First-principles data

crystal & space group & case & method & remark & result \\
\hline
CoNiSi₂ (100) & Pmn2₁, No. 31 & 7.9-Å-thick slab & vdW-DF-C09 & doubtful: it includes the strain energy of another functional's geometry & γ_surf 2.6 J m⁻² \\
CoFe₂Mn (110) & P4/mmm, No. 123 & 5.9-Å-thick slab & PBE & doubtful: it includes the strain energy of another functional's geometry & γ_surf 2.5 J m⁻² \\
Mg₄O₅Zn (110) & I4/mmm, No. 139 & 4.2-Å-thick slab & PBEsol & - & ionization energy 4.9 eV \\
Bi₄GeSnTe₈ & P1̄, No. 2 & - & HSE06@PBE & - & calculated lowest direct band-gap energy E_dir 0.763 eV \\
2H-silicon carbide (101̄0) & - & 16.0 Å slab, dangling bonds saturated with H & PBEsol & - & ionization energy 4.9 eV \\
Mo₅Nb (010) & Cmmm, No. 65 & 8.9-Å-thick slab & PET-OMAD-S (machine-learned potential) & - & γ_surf 2.9 J m⁻² \\
Hf₂N₆Ti₃Zr & P2/m, No. 10 & S_N (next to 1 Hf, 4 Ti and 1 Zr), dopant: S, 8.33% & PBE & - & cell parameter a 5.514 Å; b 3.162 Å; lattice parameter c 7.788 Å; average distance from the dopant site to its 6 nearest neighbors 2.456 Å; volumetric strain based on volume per atom 4.270 % \\
Al₂AsGaSr & P3m1, No. 156 & Ge_Ga, substitution level 1/6 & r2SCAN & - & ΔE_sub -0.5 eV \\
C₃Nb₂Ta (001) & I4/mmm, No. 139 & 20.2-Å-thick slab & PET-OMat-S (machine-learned potential) & - & γ_surf 1.2 J m⁻² \\
GaInS₂ & P3̄m1, No. 164 & isolated sheet, 3-layer slab & r²SCAN+rVV10 & doubtful & ionization energy 6.0 eV \\
GaSb (gallium antimonide) & - & (110)-oriented slab, thickness ~9 Å, As replacing the outermost Sb atoms & PBEsol & - & electron affinity χ 4.1 eV \\
ScGaAlN3 & Imm2 & (010) surface, 4.4 Å film & HSEsol & - & ionization energy 5.1 eV \\
L12 AuCu3 & Pm-3m & (111) surface, 10.7 Å film & r2SCAN & - & D(E) averaged from about 0.2 eV below to about 0.2 eV above EF 0.350 states/eV per atom \\
tetradymite-type Sb₂SeTe₂ & - & isolated sheet, 2-layer slab & PET-OMat-S+D3(BJ) (machine-learned potential) & - & energy of cleavage 0.4 J m⁻² \\
CaF₂Na₂O & P4/mmm, No. 123 & K_Ca, +1% biaxial strain in the (001) plane (indexed on the ordered cell), 1 in 4 & PBE+D3(BJ) & doubtful & total magnetization of the cell 1 Bohr magnetons \\
SnF₂ (tin(II) fluoride) & P4₁2₁2, No. 92 & - & PBE & - & calculated lowest direct band-gap energy E_dir 3.884 eV \\
Ir2PtPd2Ni3Si4 & Pm & - & PBE & - & mass per unit volume 11.27 g/cc; mean distance to the closest neighbouring atom 2.337 Å; cell parameter a 5.881 Å; b 3.761 Å; lattice parameter c 7.198 Å; conventional unit-cell parameter β 90.43 ° \\
MnCo & P-6m2 & - & MEAM (force field) & - & volume 11 Å3/atom \\
InLa₃ & Fm3̄m, No. 225 & - & LDA & - & D(E) averaged from about 0.4 eV below to about 0.4 eV above EF 1.730 states/eV per atom \\
Co₃Mn & Pm3̄m, No. 221 & - & RPBE & doubtful & D(E) averaged from about 0.2 eV below to about 0.2 eV above EF 1.971 states/eV per atom; average Fermi velocity 2.140 10⁵ m/s \\
HfO₈Si₂Zr & I4̄, No. 82 & Ga_Si (site 1 of 2), substitution level 1/4 & PBE & - & calculated largest gap near EF 4.295 eV; calculated gap between the highest occupied and lowest unoccupied levels 0.000 eV \\
MoSi₄W & Cmme, No. 67 & W_Mo×, 36-atom supercell & PBEsol & - & mean outward relaxation of the nearest neighbours around the defect 0.003 Å; maximum host-atom displacement 0.004 Å \\
Sn3Ge5S4Se4 & Pm & - & r²SCAN+rVV10 & doubtful: differences from other cells or methods may come from unequal k-meshes, smearings or other settings & electron effective mass m* 0.45 m_0 \\
Ge₅Si₃ & P3m1, No. 156 & Liᵢ×, 32-atom host supercell, Ge-rich regime & revPBE & doubtful: it includes the strain energy of another functional's geometry & defect formation enthalpy ΔHf 0.3 eV \\